DFT results

With PBE, we obtain for BaPbSn$_2$O$_6$ (P4/mmm) (P4/mmm order with 33% unlike pairs) a relative energy E$_{rel}$ (reference: Fm$\bar{3}$m ordering) of 1.731 meV per atom. With PBEsol, we obtain for Cs2AgYBr6 (P4/mmm) (P4/mmm order with 67% unlike pairs) a relative energy E$_{rel}$ (reference: Fm$\bar{3}$m ordering) of 24.69 meV per atom.